Simulation summary

## RbMg3ZnPAs2 in Pmm2
PET-OMAD-S (machine-learned potential) results
volume: 24 Å³/atom

## Zn3HgW2O8 in P1, +2.4% uniaxial strain along [001]
LC-ωPBE results
theoretical smallest direct gap: 6.606 eV